| crystal | symmetry | system | method | highest power factor over relaxation time (with a coefficient of at least 100 microvolt per K, 300 K) [×10¹⁰ W/(m K² s)] |
|---|---|---|---|---|
| YAgSn2Se4 | P2/m | electrons | HSE06 + spin-orbit coupling | 13 |